Task: estimate the DFT-HSE06 result for Pb3Zn5S6Te2 (P3m1, #156).
Answer: E_f -0.6 eV/atom

Task: estimate the DFT-r2SCAN result for strontium magnesium palladium antimonide (Sr2MgPd4Sb3) (P-4m2, #115).
Answer: E_f -0.9 eV/atom

Task: estimate the DFT-r2SCAN result for BaSrInSbO6 (F-43m).
Answer: E_f -2.4 eV/atom

Q: What does rev-vdW-DF2 give for ordered LaAl0.75In0.25 (C2/m, #12)?
A: The E_f is -0.4 eV/atom.

Q: What does SevenNet-l3i5 (machine-learned potential) give for copper scandium indium oxide (Cu2ScInO4) (R-3m, #166)?
A: The E_f is -1.8 eV/atom.

Task: estimate the PET-OMat-S (machine-learned potential) result for VPd4Au3 intermetallic (Fmmm, #69).
Answer: E_f -0.2 eV/atom

Q: What does DFT-PBEsol give for hafnium tungsten oxide (HfWO4) (P4/nmm, #129)?
A: The E_f is -2.5 eV/atom.

Q: What does DFT-HSE06 give for yttrium tantalum bismuth oxide (YTaBi2O8) (Immm, #71) (remark: doubtful: it includes the strain energy of another functional's geometry)?
A: The E_f is -2.0 eV/atom.

Q: What does DFT-PBEsol give for lead cadmium tin sulfide (PbCdSnS3) (P3m1, #156)?
A: The E_f is -0.5 eV/atom.

Q: What does MACE-MPA-0 (machine-learned potential) give for molybdenum palladium telluride (MoPd5Te) (P4/mmm, #123)?
A: The E_f is -0.1 eV/atom.

Task: estimate the DFT-HSE06 result for CaLiBi (P4/nmm) (remark: doubtful: it includes the strain energy of another functional's geometry).
Answer: E_f -0.9 eV/atom

Task: estimate the DFT (LDA) result for tantalum titanium silicide (TaTi3Si2) (Fmm2, #42) (remark: doubtful: it includes the strain energy of another functional's geometry).
Answer: E_f -0.7 eV/atom

Q: What does DFT-PBEsol give for Mn4CoRh7Al4 (P-43m)?
A: The E_f is -0.6 eV/atom.

Task: estimate the DFT-PBEsol result for RbNa2Bi (Pmmn).
Answer: E_f -0.4 eV/atom

Task: estimate the DFT-PBEsol result for PtNi2CuCo4 (P4mm).
Answer: E_f 0.1 eV/atom

Task: estimate the DFT-HSE06 result for Ta2AgCo3Ni2 (Cmmm).
Answer: E_f 0.2 eV/atom

Q: What does RPA@PBEsol give for Au3Ag intermetallic (Pmm2, #25) (remark: doubtful: it includes the strain energy of another functional's geometry)?
A: The E_f is 0.0 eV/atom.

Task: estimate the PET-OMAD-S (machine-learned potential) result for Sr4Mg4SnPb3 intermetallic (Pm, #6).
Answer: E_f -0.5 eV/atom

Q: What does DFT (LDA) give for Sb2CuTe4 (P3m1)?
A: The E_f is 0.1 eV/atom.

Task: estimate the RPA@r2SCAN result for vanadium niobium titanium nitride (VNb2TiN4) (P3m1, #156).
Answer: E_f -1.2 eV/atom

Q: What does DFT-PBEsol give for Hf2CrIr (P4/mmm)?
A: The E_f is -0.4 eV/atom.

Task: estimate the DFT-HSE06 result for Ti3WRu3Co intermetallic (P4mm, #99) (remark: doubtful: it includes the strain energy of another functional's geometry).
Answer: E_f -0.7 eV/atom

Q: What does r2SCAN+rVV10 give for Pt7Ag (Fm-3m)?
A: The E_f is 0.0 eV/atom.

Q: What does DFT-PBEsol give for Ni3Pd3Ga2 intermetallic (Pmmm, #47)?
A: The E_f is -0.4 eV/atom.